{"formula": "SrCu2O3", "sg": "Cmmm, no. 65", "case": "uniaxial [001] strain of +1.5%", "xc": "HSE06", "DOS within ~0.2 eV of EF [states/eV per atom]": 0.192}
{"formula": "Pt4CuZn3", "sg": "I4/mmm, no. 139", "xc": "PBEsol", "DOS within ~0.2 eV of EF [states/eV per atom]": 0.271}
{"formula": "Ta5Al", "sg": "Cmmm, no. 65", "xc": "r²SCAN", "DOS within ~0.2 eV of EF [states/eV per atom]": 0.943}
{"formula": "CoPdNi4", "sg": "C2/m, no. 12", "case": "uniaxial [100] strain of +1.5%", "xc": "HSE06", "remark": "doubtful: the cells may be in different spin or electronic states, so their differences needn't come from the stated change", "DOS within ~0.2 eV of EF [states/eV per atom]": 0.320, "spin polarization ratio near the Fermi energy [%]": -30.39, "largest atomic spin magnetic moment [Bohr magnetons]": 2.106}
{"formula": "Pb2ZnSnTe4", "sg": "P2/m", "xc": "HSE06", "DOS within ~0.2 eV of EF [states/eV per atom]": 0.064}
{"formula": "Pt2Cu3Au3", "sg": "Pm, no. 6", "case": "ordered, space group Pm, 33% unlike pairs", "xc": "PBEsol", "DOS within ~0.2 eV of EF [states/eV per atom]": 0.388, "energy relative to the P2/m ordering with 67% unlike pairs [meV/atom]": 45.70}
{"formula": "full-Heusler MnCo2Sn", "case": "uniaxial [110] strain of +2%", "xc": "PBEsol", "DOS within ~0.2 eV of EF [states/eV per atom]": 0.335, "avg. Fermi velocity vF [10⁵ m/s]": 5.276, "spin polarization ratio near the Fermi energy [%]": 79.82, "largest atomic spin magnetic moment [Bohr magnetons]": 3.141, "MCA energy (positive for easy-axis anisotropy) [meV/atom]": 0.009, "MCA energy density (+ easy axis, − easy plane) [MJ/m³]": 0.108, "measured": "unstrained MnCo2Sn (L2_1, Fm-3m): ordered moment = 4 μB (for Mn)"}
{"formula": "InPbSb", "sg": "P63mc", "case": "on the lattice of InSnSb", "xc": "PBEsol", "DOS within ~0.2 eV of EF [states/eV per atom]": 0.392}